Formula & System & Theory & Remark & E_seg vs. substitutional solute in bulk Al (E_seg < 0: segregation favored) [eV] \\
\hline
Cu solute at the Σ7(321)[1̄11] STGB of fcc Al & solute at the Al site with the most free volume, 1 atom per 1.19 nm² & DFT-r2SCAN & this method missed its lab check & 0.22 \\